Ca2Pb3O8 in C2/m, at 15 GPa by GGA-PBEsol → volume per atom 13.5 A^3/atom
titanium diselenide in Pnma, No. 62 by PBEsol+DMFT → largest persistent d-electron local moment in the paramagnet 0.074 μ_B, instantaneous d-shell moment (maximum over sites) 1.533 μ_B, quasiparticle mass renormalisation 1.100
Mo$_2$AsP in Imm2, No. 44 by BEEF-vdW → volume per atom 15.5 A^3/atom
SrHOI in P63mc, at 6 GPa by r²SCAN → volume per atom 20.0 A^3/atom
Ir$_2$SrP$_2$ in P3$_2$21, No. 154 by r²SCAN → volume per atom 18.6 A^3/atom
InB4N3As2 in R3m by r²SCAN → theoretical density 5.288 g/cm3, average nearest-neighbor distance ⟨d$_{NN}$⟩ 1.703 Å, a-axis lattice constant 3.136 Å, unit cell dimension c 38.70 Å, average first-shell bond length around the B site 1.762 Å
NbTa$_2$Si$_2$C$_5$ in P3m1, No. 156 by GGA-PBEsol → volume per atom 12.4 A^3/atom
In7PAs6 in R3m, +2% uniaxial strain along [11-20] by rev-vdW-DF2 → computed energy band gap 0.00 eV